Computed values

* amorphous Hf2Si2O5N2, reaction Hf-N + H2 → Hf-H + H-N of one molecule with one Hf-N bond, at one 2.05 Å bond picked for a low product, with the attacked Hf bonded to 3 N and 3 O, and the leaving N to 1 Si and 2 Hf at angles of 116° and 130° to the bond: transition-state theory on r2SCAN+rVV10 (remark: not checked against measurements; a learned potential made the glass; the attacked bond doesn't fully break; no tunnelling or back reaction) common logarithm of the preexponential factor A in s⁻¹ (T = 25 °C, zero-point contribution included) 13.5, common logarithm of the preexponential factor A in s⁻¹ (T = 400 °C, zero-point contribution included) 13.0, common logarithm of the preexponential factor A in s⁻¹ (T = 900 °C, zero-point contribution included) 12.7
* SnO₂ in the amorphous state, reaction Sn-O + H2 → Sn-H + H-O of one molecule with one Sn-O bond, one scissile bond of 2.05 Å selected for a low-lying transition state, with 5 O around the target Sn and 3 Sn around the leaving O, whose other bonds are at 102° and 131° to it: transition-state theory on r2SCAN+rVV10 (remark: not checked against measurements; a learned potential made the glass; other bonds change too; reducing the cations instead may be far more favourable; the H passes by way of another atom; the attacked bond doesn't fully break; no tunnelling or back reaction) common logarithm of the preexponential factor A in s⁻¹ (T = 25 °C, zero-point contribution included) 13.1, common logarithm of the preexponential factor A in s⁻¹ (T = 400 °C, zero-point contribution included) 13.0, common logarithm of the preexponential factor A in s⁻¹ (T = 900 °C, zero-point contribution included) 12.9
* Si₃₂P₄O₇₄ model of phosphosilicate glass with one phosphorus atom per eight silicon atoms, reaction P=O + H2 → P(H)-OH of one molecule with one P=O bond, at a single P=O bond (length 1.45 Å) picked for a low-lying product, the P attacked having 4 O bonded and the O of the double bond having 1 P: transition-state theory on r2SCAN+rVV10 (remark: not checked against measurements; the glass is a bond-switching model; other bonds change too; the highest of 2 saddles; rough, as the saddle's unstable mode wasn't resolved; a higher saddle may lie on the way; no tunnelling or back reaction) common logarithm of the preexponential factor A in s⁻¹ (T = 900 °C, zero-point contribution included) 9.8
* amorphous SiOCN with 11 at.% H (Si₄₀O₄₀N₁₈C₁₀H₁₄ model), reaction Si-O + HCl → Si-Cl + H-O of one molecule with one Si-O bond, attack at the Si of one SiO3N1 unit, 1.62 Å bond taken as typical, leaving O shared by 2 Si with a bridging angle of 120°: transition-state theory on r2SCAN+rVV10 (remark: not checked against measurements; the glass is a bond-switching model; rough, as the saddle's unstable mode wasn't resolved; the attacked bond doesn't fully break; a higher saddle may lie on the way; no tunnelling or back reaction) common logarithm of the preexponential factor A in s⁻¹ (T = 900 °C, zero-point contribution included) 12.1
* borophosphosilicate glass with three B and two P to 14 Si (modelled as Si28B6P4O75), reaction P=O + H2 → P(H)-OH of one molecule with one P=O bond, at one 1.45 Å bond picked as typical, with the attacked P bonded to O at 1.45, O at 1.56, O at 1.56 and O at 1.58 Å, and the double bond's O to 1 P: transition-state theory on r2SCAN+rVV10 (remark: not checked against measurements; the glass is a bond-switching model; no tunnelling or back reaction) common logarithm of the preexponential factor A in s⁻¹ (T = 900 °C, zero-point contribution included) 12.6
* GeS₂ in the amorphous state, reaction S-S + CH3OH → S-OCH3 + H-S of one molecule with one S-S bond, d(S–S) = 2.06 Å, site selected for a low-lying TS, attacked S (1 S + 1 Ge), leaving S (1 S + 1 Ge, at 93° to the bond): transition-state theory on r2SCAN+rVV10 (remark: not checked against measurements; a learned potential made the glass; other bonds change too; the highest of 2 saddles; a higher saddle may lie on the way; no tunnelling or back reaction) common logarithm of the preexponential factor A in s⁻¹ (T = 900 °C, zero-point contribution included) 12.7
* As₂Se₃ in the amorphous state, reaction As-As + HCl → As-Cl + H-As of one molecule with one As-As bond, at one typical 2.52 Å bond, attacked As bonded to 2 Se and 1 As, leaving As bonded to 2 Se and 1 As at 93° and 106° to the bond: transition-state theory on r2SCAN+rVV10 (remark: not checked against measurements; a learned potential made the glass; other bonds change too; the highest of 4 saddles; rough, as the saddle's unstable mode wasn't resolved; no tunnelling or back reaction) common logarithm of the preexponential factor A in s⁻¹ (T = 900 °C, zero-point contribution included) 12.5
* fluorosilicate glass (SiOF) with 7 atomic percent fluorine (model composition Si₃₆F₈O₆₈), reaction Si-O + H2S → Si-SH + H-O of one molecule with one Si-O bond, one bond selected for low ETS, r = 1.63 Å, CN(attacked Si) = 4 O, CN(leaving O) = 2 Si, θ(Si–O–Si) = 132°: transition-state theory on r2SCAN+rVV10 (remark: not checked against measurements; the glass is a bond-switching model; the highest of 2 saddles; rough, as the saddle's unstable mode wasn't resolved; no tunnelling or back reaction) common logarithm of the preexponential factor A in s⁻¹ (T = 900 °C, zero-point contribution included) 10.7